We ran HSE06 hybrid DFT on Li2Tl [Cmcm] and found that its electronic DOS in a window of about ±0.4 eV centered on the Fermi energy is 0.259 states/eV per atom.